{"formula": "sapphire (aluminum oxide)", "case": "defect pair of aluminum-site silicon and aluminum-site zinc, charge -1, spin 1/2, about C1 symmetry, nucleus: Al with 6 O at 1.84 to 1.97 Å, 3.37 Å from the atom with the most spin", "xc": "r2SCAN on HSE06 geometries", "remark": "this charge is never the stable one; the isotropic part lacks core polarization", "²⁷Al isotropic hyperfine coupling constant [MHz]": 19.7, "axial part b of the aluminum-27 hyperfine interaction (A∥ = A_iso + 2b) [MHz]": 1.07}
{"formula": "wurtzite aluminum nitride", "case": "defect pair of aluminum-site beryllium and a missing nitrogen atom, charge -1, spin 1/2, about Cs symmetry, nucleus: Al with 3 N at 1.92 to 1.96 Å, 2.98 Å from the atom with the most spin, mean of 2 alike", "xc": "PBEsol on HSE06 geometries", "remark": "the isotropic part lacks core polarization", "²⁷Al isotropic hyperfine coupling constant [MHz]": 89.9, "axial part b of the aluminum-27 hyperfine interaction (A∥ = A_iso + 2b) [MHz]": 12.3}